Crystal, Symmetry, Theory, Shear modulus [GPa], Young's modulus [GPa]
Ba2CeYTi2N6, "P-1, no. 2", r2SCAN, 46, 118
HoMo2SbO9, C2/c, r2SCAN, 31, 78
CaPb2O2Br2, Pnma, r²SCAN+rVV10, 7, 18
Sb9Te4, "R-3m, no. 166", r²SCAN+D4, 11, 29